Computed values

compound & case & functional & remark & barrier height for the reverse reaction [eV] \\
\hline
As dangling bond (backed by one Al, one Ga and one In) near the interface of Al2O3 on As-terminated In0.5Ga0.5As(001) & 1.0 Å into the In0.5Ga0.5As from interface 2, the lower As-terminated (001) face of In0.5Ga0.5As against Al2O3, total charge 0, reaction: As• + H2S → As-SH + H & RPBE & one path at one site in one model; the released atom ends up bonded, not free; an end point may not be fully relaxed; more than one step, with one saddle converged; the path dips below its end; HSE06 and r2SCAN have different tops; not checked against measurements & 0.40 \\